First-principles data

1. reaction Ir(acac)(CO)2(g) + 12 N2O(g) → Ir(s) + 7 CO2(g) + 3/2 H2(g) + 12 N2(g) + 2 H2O(g), acac: acetylacetonate: ωB97M-V with measured sublimation enthalpies (remark: this method missed its lab check) enthalpy change of the reaction at 298 K -37.26 eV
2. layered hexagonal (held flat) GaN with Sc on 4.17% of the cation sites, stress-free, one quasi-random Ga46Sc2N48 cell: r2SCAN+rVV10 mean atomic charge of Ga from Bader analysis 1.71 e, mean atomic charge of Sc from Bader analysis 1.90 e, mean atomic charge of N from Bader analysis -1.71 e
3. the gas-phase dissociation SF5Cl⁻ → SF5 + Cl⁻: ωB97M-V//ωB97X-D3(BJ) (remark: not checked against measurements) energy change on dissociation at 0 K 1.56 eV
4. bare alpha-MoO$_{3}$(010), ligand transfer O* + COF2 → O-COF* + F*, which hands F to a top Mo atom (originally bonded to 6 O), 1.29 nm² cell: transition-state theory on ωB97M-V//r2SCAN+rVV10 (remark: not checked against measurements; the slab may be too thin) log10 of the rate in s⁻¹ at which a free site reacts over the barrier with the gas at 1 Torr, 150 °C -18.2, log10 of the rate in s⁻¹ at which a free site reacts over the barrier with the gas at 1 Torr, 250 °C -14.5, log10 of the rate in s⁻¹ at which a free site reacts over the barrier with the gas at 1 Torr, 350 °C -12.0, log10 of the rate constant (s⁻¹) from the adsorbed state at 150 °C -10.4, log10 of the rate constant (s⁻¹) from the adsorbed state at 250 °C -6.2, log10 of the rate constant (s⁻¹) from the adsorbed state at 350 °C -3.4
5. otherwise clean GaAs(001)-c(4×4)α, reaction AsH3(g) + CH3* → AsH2* + CH4(g) (exchange with a surface group; the molecule's H atom bonds to the surface group's C atom, and the rest of the molecule stays on the surface) at a surface Ga atom, a neighbouring As bears H, the dimer is the middle one of its block, 1.28 nm² cell: RPBE//r2SCAN+rVV10 (remark: not checked against measurements) ΔE‡ (from the adsorbed state) 1.42 eV, transition-state energy relative to the separated reactants 1.40 eV, E$_{a}$,rev (from adsorbed products) 1.35 eV
6. amorphous HfO$_{2}$ with a surface OH density of 6.7 nm⁻², surface O atom (bonded to 2 H and Hf; accepting an H bond from O, donating 2 H bonds to O; 1.5 Å below the adsorbate-free surface's top heavy atom) beside reacted hexafluoroacetylacetone (enol) (split into C5HF6O2 (on Hf) and H (on O)), coverage 0.84 per nm²: PBEsol ΔSCF on r2SCAN+rVV10 geometries (remark: its lab check passed, but had no case like this; one small patch, and a learned potential made the glass; other products may be lower) O 1s core-level binding energy (CLBE, from the surface's pre-adsorption vacuum level, aligned to one measured peak) 537.55 eV, O 1s chemical shift referenced to the substrate's own O 1s line 3.04 eV
7. Ru substituting for Al at the (211) twin boundary in θ-CuAl2, one solute atom per 0.74 nm²: RPBE (remark: not checked against measurements) ΔW$_{sep}$ per solute atom (Rice-Wang), as-cleaved solute site, negative for embrittlement 1.15 eV
8. single Cu interstitial in borosilicate glass containing four B per 15 Si atoms, charge 0, mean over cells' lowest sites: DFT-r2SCAN (remark: not checked against measurements; the glass is a bond-switching model) solution energy with bulk copper as the reference state 3.52 eV, solution energy referenced to the isolated Cu atom -0.38 eV
9. clean (111) surface of platinum, reaction [C5H7O2]* + Ru(tmm)(CO)3 → [C5H7O2]Ru(tmm)(CO)2* + CO (Ru(tmm)(CO)3 = tricarbonyl(trimethylenemethane)ruthenium) at a full inhibitor layer of acetylacetone (enol) (bound by Hacac → C5H7O2* + ½ H2; 2.4 per nm²), 1.67 nm² cell: r2SCAN+rVV10 (remark: an unconfirmed saddle) d$_{TS}$(Ru–O), reacting atoms 2.68 Å, d$_{TS}$(Ru–C), reacting atoms 2.79 Å
10. aqueous-phase oxidation of GeH$_{2}$(SiH$_{3}$)-SiH$_{3}$ (a model cluster for SiGe) with H$_{2}$O$_{2}$ at the Ge-Si bond, 3 further explicit waters, etchant at 1 mol/L, multistep oxidation: ωB97M-V/SMD//B3LYP-D4 (remark: this method missed its lab check; ωB97M-V's barriers for Ge and SiGe are far above those from measured etch rates) gas-phase electronic component of the free-energy barrier at 25 °C 67.7 kJ mol⁻¹, continuum solvation correction ΔΔG_solv to the free-energy barrier at 25 °C 12.4 kJ mol⁻¹, ZPE contribution to ΔG‡ at 25 °C -2.1 kJ mol⁻¹, thermal enthalpy component of the free energy barrier at 25 °C -2.9 kJ mol⁻¹, entropic contribution (−TΔS‡) to the Gibbs free energy of activation at 25 °C 56.6 kJ mol⁻¹
11. ZrO$_{2}$ with the monoclinic P21/c structure and dual cation substitution by La (6.25%) and Ta (6.25%), stress-free, one quasi-random Zr28La2Ta2O64 cell: HSE06 on r2SCAN+rVV10 geometries (remark: not checked against measurements) computed band gap (counting any defect levels) 5.1 eV
12. Ru–Cd pair (neutral atoms, isolated), lowest electronic state found, head-on collision, by centre-of-mass energy: scalar-relativistic PBE0 (remark: not checked against measurements) turning-point distance for a collision energy of 1 eV 2.178 Å, turning-point distance for a collision energy of 3 eV 1.989 Å, turning-point distance for a collision energy of 10 eV 1.742 Å, turning-point distance for a collision energy of 30 eV 1.481 Å, turning-point distance for a collision energy of 100 eV 1.189 Å, turning-point distance for a collision energy of 300 eV 0.934 Å
13. Al-doped rutile TiO$_{2}$ with 2 Al replacing Ti and 1 O vacancy per 16 formula units, lowest arrangement found, (100) film at +2% biaxial strain, space group P1, the ideal rutile cell's axes, single domain at 0 K and fixed strain: DFT-PBEsol (remark: the same calculation in r2SCAN+rVV10 missed its lab check; the rutile cell can't hold a distortion that may lower it; the cell is polar, so this may be a frozen ferroelectric's response; r2SCAN+rVV10 missed a lab check of how strain shifts anatase's soft mode; undoped rutile TiO2 comes out much too soft) electric-field-induced polarisation at 1 MV/cm along the softer of the two film-normal directions 6.82 μC/cm2, ESD (1 MV/cm, field normal to film, softer sense) 3.42 J/cm³
14. the gas-phase abstraction SiCl4 + SiH3 → SiCl3 + SiH3Cl: transition-state theory with Eckart tunneling on PW6B95-D3(BJ)//ωB97X-D3(BJ) log10 k$_{HPL}$ at 100 °C (k in cm³/molecule/s) -19.9, log10 k$_{HPL}$ at 200 °C (k in cm³/molecule/s) -18.2, log10 k$_{HPL}$ at 300 °C (k in cm³/molecule/s) -17.1, log10 k$_{HPL}$ at 400 °C (k in cm³/molecule/s) -16.3
15. In-Zn-O in the amorphous phase (In:Zn at. ratio 1:3), In atom (with a share of the trapped electrons; neighbours O at 2.17, 2.22, 2.24 and 2.52 Å; nearest metal Zn at 2.82 Å; 1.39 Å from the defect) at an O vacancy (charge 0; the missing O was bonded to 2 In and 2 Zn; nearest metals In at 1.4 Å, Zn at 2.1 Å, In at 2.7 Å, Zn at 3.2 Å and Zn at 3.3 Å): r2SCAN ΔSCF (remark: not checked against measurements; a learned potential made the glass; includes a lasting rearrangement of the glass) core-electron binding energy shift ΔCEBE of In 3d from the In mean in the defect-free film -0.24 eV
16. bare Cu(111), reaction RuO4 → RuO4* (between the inhibitors) at a full inhibitor layer of butanoic acid (bound by nPrCOOH → C4H7O2* + ½ H2; 6.1 per nm²), 1.48 nm² cell: optB88-vdW//r2SCAN+rVV10 (remark: not checked against measurements; the adsorbed precursor is ionized, so this holds only at about one per cell; the inhibitors move aside, over an unknown barrier; the top may be a constrained point on the way into the layer) barrier height measured from the adsorbed state 1.77 eV
17. bare, unpassivated (110) NiAl, surface Ni atom (bonded to 6 Al and 4 Ni, and to S of the adsorbate; 0.1 Å above the adsorbate-free surface's top heavy atom) beside intact adsorbed MeSH, coverage 1.08 per nm²: r2SCAN on r2SCAN+rVV10 geometries ground-state Bader charge of Ni -1.22 e, Bader atomic charge q(Ni) in the core-hole final state, hole charge counted -0.47 e
18. θ-Al$_{2}$O$_{3}$ (C2/m), fluorine incorporated on the oxygen sublattice, charge 0, spin 1/2, on the O site with 3 Al at a mean 1.79 Å, about Cs symmetry, nucleus: Al with 1 F at 1.81 Å and 5 O at 1.82 to 2.00 Å, 3.51 Å from the atom with the most spin: DD-PBE0 on HSE06 geometries (remark: this charge is never the stable one; the isotropic part lacks core polarization) isotropic ²⁷Al HFCC 36.5 MHz, axial part b of the aluminum-27 hyperfine interaction (A∥ = A$_{iso}$ + 2b) 2.30 MHz
19. pristine (100) surface of TiN, full inhibitor layer of butylsilane (bound by SiH3(nBu) → SiC4H11* + ½ H2), 1.78 nm² cell, 5.6 molecules per nm²: r2SCAN+rVV10 (remark: its electronic state is in doubt; the full layer is unfavourable at 200 °C and 100 Pa) mean interatomic distance of the Si-Ti bonds to the surface 2.83 Å, mean fragment charge (Bader) for the largest adsorbed piece of a molecule -0.37 e, change in the cell's dipole moment from the uninhibited surface (positive if its positive end points outward) -1.38 e Å
20. [Ag(S$_{2}$O$_{3}$)$_{2}$]3− in water, linear, singlet, ligand bound by 2 S; ligand, in any protonation state: thiosulfate: B3LYP-D4/C-PCM with no outer waters largest harmonic wavenumber 1109 cm⁻¹
21. an adlayer of CH on Si-terminated IrSi(011) (axes b < a < c), 1.57 nm² cell: rev-vdW-DF2 φ (coverage 0.6 nm⁻²) 4.88 eV, mean Bader charge per adsorbate at 0.6 per nm² -0.93 e
22. perovskite SrTiO3 with 1 Ba for Sr in 4 formula units, (110) film at +2% biaxial strain, space group Pm: r2SCAN+rVV10 (remark: not checked against measurements; for one orientation of the dopants) O-projected weight of the valence band edge 0.99, normalized projection of the CBM onto Ti atoms 0.91, normalized projection of the CBM onto O atoms 0.07
23. Xe–Pt pair (neutral atoms, isolated), lowest electronic state found, spin-unrestricted: scalar-relativistic r2SCAN net number of unpaired spins at a separation of 0.4 Å 2, net number of unpaired spins at a separation of 0.45 Å 2, net number of unpaired spins at a separation of 0.5 Å 2, net number of unpaired spins at a separation of 0.6 Å 2, net number of unpaired spins at a separation of 0.8 Å 2, net number of unpaired spins at a separation of 0.9 Å 2
24. freestanding anatase-phase (I41/amd) TiO$_{2}$ nanosheet with (001) faces and 6 cation layers, 2×2 cell, with 3 HCl taken up on each face per 57 Å² cell: one-shot HSE06 on r2SCAN+rVV10 orbitals and geometries (remark: not checked against measurements; sensitive to the arrangement of H; one-shot gaps come out too wide in this compound; the k-mesh can miss a band edge) electron affinity referenced to the higher of the slab's two vacuum levels 5.05 eV, electron affinity relative to the lower of the film's two vacuum levels 5.02 eV, computed band gap (counting any surface states) 3.4 eV
25. single Al atom adsorbed on Al(111): transition-state theory on PBEsol with r2SCAN+rVV10's prefactor (remark: the same calculation in r2SCAN+rVV10 missed its lab check on barriers; only a scale, as the barrier is under 3 kT) single-path hopping rate in the most favorable direction at 25 °C 8.1e+11 s⁻¹, single-path hopping rate in the most favorable direction at 100 °C 1.1e+12 s⁻¹, single-path hopping rate in the most favorable direction at 250 °C 1.5e+12 s⁻¹, single-path hopping rate in the most favorable direction at 400 °C 1.8e+12 s⁻¹
26. O$_{2}$_i molecule in a-In-Ga-Zn-O at an In:Ga:Zn atomic ratio of 1:2:1, at a site beside a void where it rests at charge 0 as a triplet O2 molecule, with O bonded to In at 2.59 Å, and O bonded to In at 2.45 Å, Fermi level at the conduction band minimum, against O2 gas: HSE06 (relaxed in HSE06) (remark: a learned potential made the glass; not checked against measurements, and a related check on crystals missed; without dispersion; one site in one model) E$_{f}$ (q = 0) 0.71 eV, E$_{f}$ (q = -2) -1.22 eV
27. elementary step chain-C6* → CCCC* + C2* on CoSi$_{2}$(111) (Si termination), chain-C6: a chain of bare carbon atoms: r2SCAN+rVV10//rev-vdW-DF2 (remark: not checked against measurements; the surface itself rearranges) surface reaction energy ΔE, each adsorbate in its own cell 0.24 eV
28. Ta–W pair (neutral atoms, isolated), lowest electronic state found, relative to the separate atoms: scalar-relativistic LDA (remark: not checked against measurements) potential energy of interaction with the atoms 0.45 Å apart 7130.5 eV, potential energy of interaction with the atoms 0.5 Å apart 5008.9 eV, potential energy of interaction with the atoms 0.6 Å apart 2534.3 eV, potential energy of interaction with the atoms 0.7 Å apart 1355.1 eV, potential energy of interaction with the atoms 0.8 Å apart 758.9 eV, potential energy of interaction with the atoms 0.9 Å apart 435.2 eV
29. h-BN (P6$_{3}$/mmc), hydrogen interstitial, at the measured lattice, charge -1, C3v symmetry, atom: the defect's H, with 1 B as neighbours: DFT-r2SCAN highest single-atom vibrational wavenumber with all other atoms frozen 2484 cm⁻¹, middle principal Einstein frequency of the atom with the rest of the lattice held fixed 1048 cm⁻¹, lowest vibrational wavenumber from the single-atom partial Hessian (all other atoms frozen) 1046 cm⁻¹
30. (100) HfF$_{4}$ surface, top Hf atom (originally bonded to 6 F) carrying 1 C2H5 (the surface has 1 F fewer), 1.52 nm² cell: r2SCAN+rVV10 atomic charge of Hf from Bader analysis 2.71 e, combined Bader charge of the ligands -0.38 e, outward relaxation of the Hf atom 0.02 Å, shortest hafnium–surface bond length 2.02 Å, number of surface atoms still bonded to the Hf atom 5
31. a shorted capacitor of wurtzite Al0.75Y0.25N (0001) between Si-ended NiSi2(111) electrodes, 8 cation planes thick, ordered alloy with zigzag chains of the rarer cation, fluorite-type NiSi2 strained to fit the film, abrupt single-domain model: PBEsol on r2SCAN+rVV10 geometries (remark: not checked against measurements) out-of-plane electric field E$_{film}$ (negative if opposed to the polarization P) -1.8 MV/cm
32. Ta (Im-3m), Ti impurity: optB86b-vdW on r2SCAN geometries (remark: the same calculation in r2SCAN missed its lab check on differences between solutes) Q$_{vac}$ (equilibrium, from the most stable site) 3.84 eV